Simulation summary

Br in place of one Al atom in the top plane of the Al/Co-terminated CoAl(110) surface, Br relaxes off the site / rev-vdW-DF2 (remark: this method missed its lab check on pure metals) / substitution energy of Br for Al (Br referenced to gas-phase HBr minus ½ H2, Al to solid Al) 0.98 eV / segregation energy relative to the equivalent site 4.1 Å below the surface (negative if this site is favored) -4.34 eV
bare Mo(110), reaction Mo(MeCp)(CO)2(NO) → Mo(MeCp)(CO)2(NO)* (between the inhibitors; Mo(MeCp)(CO)2(NO) = dicarbonyl(methylcyclopentadienyl)(nitrosyl)molybdenum) at a full inhibitor layer of (dimethylamino)trimethylsilane (bound by SiMe3(NMe2) → SiC5H14N* + ½ H2; 2.0 per nm²), 1.54 nm² cell / r2SCAN+rVV10 (remark: not checked against measurements; the inhibitors move aside, over an unknown barrier) / ΔE_rxn (separated reactants → adsorbed products) -5.79 eV
sinoite (disilicon dinitride oxide), B interstitial defect (B(i)) / DD-RSH-CAM / shortest B–O separation, defect charge +3 1.32 Å / shortest B–O separation, defect charge +2 1.47 Å / shortest B–N separation, defect charge +1 1.39 Å / shortest B–O separation, defect charge 0 1.23 Å / shortest B–O separation, defect charge -1 1.28 Å / shortest B–O separation, defect charge -2 1.42 Å
tungsten carbide (WC) [P-6m2], Si solute, Δμ_i ≤ 0 and vacancy E_f ≥ 0 as the only bounds on the rich limits, no limits from other compounds / PBEsol on r2SCAN geometries (remark: not checked against measurements) / equilibrium E_a for interstitial diffusion from the ground-state site, W-rich 5.01 eV / equilibrium E_a for interstitial diffusion from the ground-state site, C-rich 4.51 eV
isolated neutral Tc–Sb atom pair, lowest electronic state found, unrestricted calculation / scalar-relativistic r2SCAN / ⟨S²⟩ at 2.4 Å 6.48
a free-standing (111) film of 5 cation layers cut from polar orthorhombic (Pca21) HfO2, polar axis c, with 1 H2O taken up on each face per 45 Å² cell / r2SCAN+rVV10 (remark: not checked against measurements) / avg. OH–cation bond length (OH bound to 1 cation, positive polar face) 2.03 Å / average net Bader charge of 1-fold cation-coordinated OH at the positive polar surface -0.66 e / mean metal–OH distance for OH bonded to 2 metal atoms at the positive polar face 2.15 Å / average QTAIM charge of OH with 2 cation neighbors at the surface with positive polarization charge -0.69 e
polar orthorhombic (Pca21) ZrO2, (101) film at -2% biaxial strain, single domain, axis 1 the long one and 3 along the polarization as counted from fluorite / r2SCAN (remark: not checked against measurements) / elastic constant C44 92 GPa / elastic constant C55 92 GPa / elastic constant C66 135 GPa
ion-pair production in the gas phase (e + Fe(CO)3(N2) → CO⁺ + Fe(CO)2(N2)⁻ + e) / PBE0-D3(BJ)//ωB97X-D3(BJ) (remark: not checked against measurements; the double hybrid and the other functionals disagree) / thermochemical onset at 0 K 14.08 eV
HfO2 on SiO2 (both amorphous), O atom (bonded to 2 Si at 1.63 to 1.64 Å with an angle of 132°; 6.9 Å from the defect's centre; 6.0 Å into the amorphous SiO2 from the interface) at interstitial H (charge -1; 3.0 Å into the amorphous SiO2 from the interface) in a stack / PBEsol ΔSCF on HSE06 geometries (remark: atoms' shifts narrowly missed their lab check; one small model of the interface; includes a wider rearrangement of the stack; includes this model's interface dipole) / ΔBE(O 1s) vs. the interior mean of defect-free amorphous HfO2 1.57 eV / O 1s ΔBE (initial-state part, ref. mean BE inside a-HfO2 without the defect) 0.05 eV / O 1s CLS, screening part (ref. mean line inside defect-free a-HfO2) 1.52 eV
amorphous Ga-Zn oxide (Ga:Zn = 1:1), O atom (neighbours Ga at 1.87 Å (which has 4 O), Ga at 1.89 Å (4 O), Zn at 1.90 Å (4 O); 2.84 Å from the defect) at an O vacancy holding one H (charge +1; as H on metal; the missing O was bonded to 3 Ga; nearest metals Ga at 1.7 Å, Ga at 2.0 Å, Ga at 2.7 Å, Zn at 3.2 Å and Zn at 3.2 Å) / r2SCAN ΔSCF (remark: not checked against measurements; a learned potential made the glass; without the cell's charged background, about 0.2 eV higher per unit of positive charge) / O 1s binding energy relative to the average for oxygen in the defect-free film 0.06 eV
amorphous indium gallium zinc oxide with an atomic ratio of In:Ga:Zn = 4:2:3, O atom (bonded to 4 In at 2.08 to 2.24 Å), non-defective cell, melt-quench realization 5 / r2SCAN (remark: such values missed their lab check; a learned potential made the glass) / ¹⁷O quadrupolar coupling constant C_Q 2.06 MHz / η_Q 0.42
Al/Sc-terminated Al3Sc(111) with adsorbed cyclo-CH(CH3)CH2CH2CH2CH2 / detailed balance with unit sticking on r2SCAN+rVV10//rev-vdW-DF2 (remark: the same calculation in rev-vdW-DF2 missed its lab check on binding energies) / log₁₀ of the desorption rate coefficient in s⁻¹ at 200 °C 11.1 / log₁₀ of the desorption rate coefficient in s⁻¹ at 300 °C 11.9 / log₁₀ of the desorption rate coefficient in s⁻¹ at 400 °C 12.5
gaseous HfF2(OH), name: difluoro(hydroxo)hafnium / ωB97M-V//ωB97X-D3(BJ) / Hf 6s contribution to the orbital occupied by the extra electron at the optimized anion geometry 55 % / Hf 5d contribution to the orbital occupied by the extra electron at the optimized anion geometry 36 % / share of the attached electron's orbital in the relaxed anion not accounted for by the isolated atoms' occupied shells 6 % / root-mean-square radius of the excess electron's orbital at the optimized anion geometry 2.2 Å
gaseous IrCp2⁺, singlet, cation of: bis(cyclopentadienyl)iridium / ωB97X-D3(BJ) / vibrational zero-point energy 4.711 eV
diffusion of the interstitial H along the Σ3 (111)[1-10] symmetric tilt grain boundary in CsCl-type RhAl / RPBE (remark: not checked against measurements) / migration activation energy E_a,m parallel to [1-10] 0.62 eV / migration activation energy E_a,m parallel to [11-2] 0.62 eV / lowest-direction migration energy relative to bulk 0.28 eV / migration barrier in the easiest direction minus the bulk's, plus the segregation energy -0.56 eV
fcc Cu Σ9 (221)[1-10] symmetrical tilt grain boundary with Al impurity, one Cu atom replaced by solute per 0.77 nm² of GB, 2.2 Å from the boundary plane / r2SCAN (remark: this method missed its lab check) / segregation energy relative to a substitutional site in bulk Cu (negative = favorable segregation) 0.04 eV
isolated neutral Ar–Ta atom pair, lowest-energy electronic state found / scalar-relativistic r2SCAN / splitting between the two lowest-energy electron configurations found (R = 1.6 Å) 0.08 eV / splitting between the two lowest-energy electron configurations found (R = 1.8 Å) 0.10 eV / splitting between the two lowest-energy electron configurations found (R = 2 Å) 0.03 eV / splitting between the two lowest-energy electron configurations found (R = 2.4 Å) 0.01 eV / splitting between the two lowest-energy electron configurations found (R = 2.6 Å) 0.05 eV / splitting between the two lowest-energy electron configurations found (R = 2.8 Å) 0.11 eV
isolated neutral Be–Rh atom pair, lowest electronic state found, relative to the separated-atom limit / scalar-relativistic CCSD(T) (remark: not checked against measurements) / V(r = 0.4 Å) 730.6 eV / V(r = 0.45 Å) 524.5 eV / V(r = 0.5 Å) 385.9 eV / V(r = 0.6 Å) 221.1 eV / V(r = 0.7 Å) 131.2 eV / V(r = 0.8 Å) 78.01 eV
4H-SiC [P63mc], interstitial Ru / r2SCAN with HSE06 band edges (remark: a lower state may be missing; less sure for a partly filled d or f shell; a charge may not be stable; the host's gap may be too narrow) / transition level ε(+2/+1) measured from the VBM 2.19 eV / transition level ε(+2/+1) measured down from the CBM 0.95 eV / transition level ε(+1/0) measured from the VBM 2.21 eV / donor ionization energy (+1/0) 0.92 eV / acceptor ionization energy (0/-1) 2.23 eV / transition level ε(0/-1) measured down from the CBM 0.91 eV
β-silicon nitride, B interstitial defect (B(i)), q = +1, without phonon-carrier scattering, orientational average / HSE06 (partly with r2SCAN force constants) + T-matrix and Boltzmann transport (remark: the same calculation in r2SCAN missed its lab check on dopants that give free carriers; the defect's scattering is probably a little low; this method makes the pure crystal's conductivity far too high) / lattice thermal conductivity (LTC) with 1 × 10^17 defects/cm^3 at T = 300 K 204 W/(m·K) / κ_ph (T = 300 K, n_def = 1 × 10¹⁸ cm⁻³) 201 W/(m·K) / lattice thermal conductivity κ_l (300 K, 1e19 defects/cm³) 180 W/(m·K) / lattice thermal conductivity κ_L (300 K, 1e20 defects/cm³) 109 W/(m·K) / 300 K lattice thermal conductivity at a defect density of 1E21 cm-3 45.7 W/(m·K)
ferroelectric lithium niobate [R3c], Zn interstitial defect (Zn(i)) / HSE06 (remark: a lower state may be missing; the guest may have taken a host atom's site; this method missed its lab check on levels) / emission bandwidth at 300 K for hole capture by a center of charge +1 0.43 eV
gas-phase reaction Al(CH3CH(CH3)O)(CH3)2 + Si(OH)3(Si(OH)3) → Al(Si(OH)3)(CH3)2 + Si(OH)3(OCH(CH3)2), second reactant: a molecular model of an oxygen vacancy, which is an Si-Si bond; surface modeled: silica / transition-state theory with Eckart tunneling on ωB97M-V//ωB97X-D3(BJ) (remark: not checked against measurements; the pair has a much lower bound form, so the molecule may stay on the site instead; another of the model's groups binds in the highest saddle, which may lie too low; overstated, as the saddle lies below the reactants) / log10 of the high-pressure-limit rate constant (cm³ molecule⁻¹ s⁻¹) at 100 °C -13.6 / log10 of the high-pressure-limit rate constant (cm³ molecule⁻¹ s⁻¹) at 200 °C -14.5 / log10 of the high-pressure-limit rate constant (cm³ molecule⁻¹ s⁻¹) at 300 °C -15.1 / log10 of the high-pressure-limit rate constant (cm³ molecule⁻¹ s⁻¹) at 400 °C -15.5
amorphous SiO2 with 4.1 OH/nm², reaction [C4H7O2]* + Ru(tmm)(CO)3 → [C4H7O2]Ru(tmm)(CO)2* + CO (Ru(tmm)(CO)3 = tricarbonyl(trimethylenemethane)ruthenium) at a full inhibitor layer of butanoic acid (bound by nPrCOOH + OH* → C4H7O2* + H2O; 3.4 per nm²), 1.45 nm² periodic slab model / ωB97M-V//r2SCAN+rVV10 (remark: not checked against measurements; one patch of a glass that a learned potential made; the slab has a lower form) / ΔE_rxn (separated reactants → adsorbed products) 0.53 eV / energy of the separated products relative to the separated reactants 0.78 eV
an isolated pair of neutral Rh and I atoms, lowest electronic state found, classical scattering by the repulsive part of the potential, by centre-of-mass energy / scalar-relativistic CCSD(T) (remark: not checked against measurements) / momentum-transfer cross section at 100 eV 5.37 Å²
the (111)[1-10] symmetric tilt grain boundary in C11b MoSi2 / RPBE (remark: not checked against measurements) / separation work 2.59 J m-2
α-PbO2-type TiO2 with 1 Dy for Ti and 1 Ta for Ti in 8 formula units, lowest arrangement found, stress-free, space group C2 / HSE06 on r2SCAN+rVV10 geometries (remark: not checked against measurements; the α-PbO2-type cell is partly reconstructed; the α-PbO2-type cell's phonons weren't tested; 4f levels left out) / calculated E_gap 4.38 eV
dissociative ionization of gaseous LaHCl2 into LaHCl + Cl⁺ + 2 e⁻ by electron impact / PBE0-D3(BJ)//ωB97X-D3(BJ) (remark: not checked against measurements) / thermochemical onset at 0 K 18.22 eV
gaseous Zr(tBu)Cl2, name: (tert-butyl)dichlorozirconium / ωB97M-V//ωB97X-D3(BJ) (remark: not checked against measurements) / adiabatic IP 6.56 eV
Cu atom dissolved interstitially in amorphous MgSiO3, q = 0, mean over supercells / r2SCAN (remark: a learned potential made the glass) / Bader charge of copper (Cu) at the saddle point of the diffusion hop 0.24 e / N↑ − N↓ at the saddle point of migration 1 μ_B / closest-atom distance from Cu in the transition-state configuration for migration 1.96 Å / host strain energy at the saddle point of the hop 1.45 eV
gaseous Mo(NMe2)4, name: tetrakis(dimethylamido)molybdenum / ωB97M-V without VV10//ωB97X-D3(BJ) (remark: not checked against measurements) / average static electronic dipole polarizability 28.5 Å^3
clean (0001) surface of ruthenium, tetraisopropoxohafnium adsorbed, 1.57 nm² periodic slab model / optB88-vdW//r2SCAN+rVV10 (remark: not checked against measurements) / molecular E_ads, negative for exothermic adsorption -2.90 eV
reaction CN* → C* + N* on Si-terminated PtSi(011) (axes b < a < c) / harmonic transition-state theory on rev-vdW-DF2 (remark: this method missed its lab check on barriers; the surface itself rearranges; a much lower path may exist) / log10 k_f(200 °C) in s⁻¹ -27.6 / log10 k_f(300 °C) in s⁻¹ -20.8 / log10 k_f(400 °C) in s⁻¹ -16.0 / log10 of the reverse rate constant in s⁻¹ at 300 °C, per site at unit coverages 3.4